Calculated properties

crystal & system & functional & remark & result \\
\hline
Mn_3 on O-terminated TiN(111), O filling every site of the next N layer & lowest-lying isomer found, unreacted with the support & RPBE & the same calculation in r2SCAN+rVV10 missed its lab check; an idealized termination & island binding energy per atom with respect to well-separated adatoms (> 0 if bound) -0.11 eV; single-atom removal energy, referenced to an isolated adatom on the surface 0.04 eV; binding energy per atom relative to free atoms (positive = bound) 1.97 eV \\
polar orthorhombic (Pca21) ZrO2 with uncompensated vacancies on 3.12% of the O sites & (111) film at +2% biaxial strain, Zr32O62 cell, uniform polarization reversal with the polar and spacer layers swapping roles & DFT-PBEsol & not checked against measurements & polarisation switching barrier 32.4 meV per formula unit; ΔE between final and initial polarization states, E$_{final}$ − E$_{initial}$, with dopants kept on their original sites 13.7 meV per formula unit; P$_{s}$ = ΔP/2 along the c axis 50.0 μC/cm² \\